Simulation summary

r2SCAN predicts that Sr3In2Al2 (C2/m) has a hyperbolic spectral bandwidth Δ(ħω) of 0.26 eV and an average interband ε₂ between 800 and 2500 nm of 23. r²SCAN+rVV10 predicts that C9H8Cl3NO2 (P-1) has an elastic stiffness C24 of 0.5 GPa, an elastic stiffness C25 of 0.7 GPa, an elastic stiffness C26 of -1.7 GPa, an elastic stiffness C34 of -2.4 GPa, an elastic stiffness C35 of -4.4 GPa and an elastic stiffness C36 of 1.7 GPa. r²SCAN+U+rVV10 predicts that K2PbMnBr6 (R-3) has a distance to the convex hull of 45 meV atom⁻¹, a mass density of 4.12 g/cc and an E_form (SOC) of -1.432 eV atom⁻¹. r2SCAN predicts that Mg5Pt6Zn (Immm) has a hyperbolic spectral bandwidth Δ(ħω) of 0.00 eV and an average interband ε₂ between 800 and 2500 nm of 21. r2SCAN predicts that Pd5AgGe (P4/mmm) has a Pd–Ge nearest-neighbor distance of 2.48 Å, a Pd–Ag nearest-neighbor distance of 2.83 Å and a first-neighbor distance r(Pd–Pd) of 2.83 Å. r²SCAN+rVV10 shifted to the HSE06 gap gives C10H8MnN14 (P-1) a lowest photon energy with direct absorption coefficient α_dir ≥ 1 μm⁻¹ of 2.92 eV, a computed onset–gap separation (E_onset − E_gap) of 0.08 eV, a lowest photon energy with direct absorption coefficient α_dir ≥ 10 μm⁻¹ of 4.58 eV, a direct optical absorption coefficient α at λ = 589 nm of 0.00 per μm and an ideal solar cell efficiency for a 0.5 μm thick absorber with direct absorption only of 3.6 %. r2SCAN gives Pt8B2P (C2/m) a plasma frequency ωp of 3.88 eV, a root mean square (RMS) electron velocity on the Fermi surface of 4.44 ×10⁵ m/s, an electrical resistivity times electron MFP of 16.3 ×10⁻¹⁶ Ω m², a minimum unscreened plasma frequency of 3.42 eV, a largest intraband plasma frequency of 4.25 eV and a resistivity scaling figure of merit ρλ for the best axis of 13.8 ×10⁻¹⁶ Ω m². r²SCAN+rVV10 predicts that KPb2Br5 (P21/c) has an energy separation between the two highest valence bands of 0.01 eV.